crystal, theory, remark, "step attachment energy at the ascending step edge, relative to the terrace (negative if bound to the step) [eV]"
"a single Cu adatom at a close-packed step, with Ta in every second site of its edge, of Cu(100)", r²SCAN+rVV10, the slab's magnetism may be an artefact; the added element's arrangement is assumed, -0.513
"single molybdenum adatom at an A-type step, with its square microfacet, on Ir(111)", DFT (PBEsol), -, -1.569
"single copper adatom at an A-type step, with its square microfacet, on Ru(0001)", DFT (PBEsol), -, -0.871